Calculated properties

a-InGaZnO4 (low density, 5.24 g/cc), Zn atom (neighbours O at 1.88, 1.89, 2.03 and 2.04 Å; nearest metal In at 2.79 Å; 4.38 Å from the defect) at an O vacancy (charge +1; the missing O was bonded to 1 In, 2 Ga and 1 Zn; nearest metals Ga at 1.8 Å, Ga at 1.9 Å, In at 2.7 Å, Zn at 2.9 Å and Zn at 3.7 Å) / LAK on r2SCAN geometries (remark: a learned potential made the glass; this form is never the stable one in HSE06) / net s spin on the atom (in its PAW sphere): 0.002 electrons / net p spin on the atom (in its PAW sphere): 0.002 electrons / net d spin on the atom (in its PAW sphere): 0.001 electrons